DFT results

[DFT (PBEsol)] ScLiZr2O6 in I-42m: theoretical energy band gap = 3.08 eV
[WC] ordered SrHf0.5Zr0.5O3 in P4/mmm: theoretical energy band gap = 3.42 eV
[HSE06@PBE] aluminum thiophosphate in P-42c, +2% equibiaxial strain in (001): theoretical energy band gap = 3.54 eV
[DFT (PBE)] Ta2O5 in Pmmn, +3% uniaxial strain along [001], other dimensions held: theoretical energy band gap = 2.43 eV; vs measured: unstrained Ta2O5 (phase not stated): band gap 4.0 eV (approximate)